Calculated properties

With r²SCAN, we obtain for an O atom (bonded to 2 In, 1 Ga and 1 Zn at 1.84 to 2.25 Å) in amorphous InGaZnO4 of low density (5.53 g/cm³) (defect-free, quenched sample 2) (remark: such values missed their lab check; a learned potential made the glass) a ¹⁷O NMR quadrupolar coupling parameter C_Q of -1.89 MHz and a ηQ of 0.72.